Calculated properties

With r2SCAN+D3(BJ)-ATM, we obtain for the (010) surface of monoclinic Hg3S2Se in Cc (6.3 Å film) a VBM depth below vacuum of 5.65 eV.
With WC, we obtain for the (001) surface of monoclinic LaBrI2 in P21/m (7.5 Å film) a VBM depth below vacuum of 6.59 eV.
With rVV10, we obtain for a sheet of MgI2 in P3m1 (2 layers) a VBM depth below vacuum of 6.47 eV.
Calculations on the (100) surface of monoclinic InAlTe3 in P21/c (12.4 Å film) with r2SCAN meta-GGA yield a VBM depth below vacuum of 5.71 eV.